DFT results

formula, case, theory, remark, result
N at the Rh Σ3 (111)[1-10] symmetric tilt GB (fcc), solute coverage of one atom per 0.75 nm², DFT (r2SCAN), not checked against measurements; the host has moments that may be an artifact, "solute energy at the most stable free-surface site on either side of the fracture, relative to interstitial solution in bulk Rh (negative = segregates) -2.22 eV"
O segregant at the Ti-terminated Rh(111)/TiN(111) coincidence interface, "1.00 nm² of interface per solute atom, surface cell ratio 16:13, relative rotation 13.9°, residual TiN strain -0.4% / -0.4%", DFT (r2SCAN), "not checked against measurements; an idealized interface, with no sites tried inside the TiN; the conductor would break within itself first", "E_seg^FS, interstitial solute from bulk Rh to the TiN fracture surface (negative = bound) -6.62 eV"